Simulation summary

Within r2SCAN meta-GGA, ZrTaNb4N6 (C2/m) (+1% isotropic strain within the (100) plane) is found to have an average volume per atom of 11.1 Å³ per atom.

SnWO5 (I4mm) was studied in SevenNet-l3i5 (machine-learned potential), where its average volume per atom equals 19.3 Å³ per atom.

A 2D slab of TiPTe3 was studied in r2SCAN meta-GGA, where its work function φ equals 4.16 eV.

Within DFT (PBE), CaBe3O4 (P-62c) is found to have a heat of formation of -2.73 eV/atom.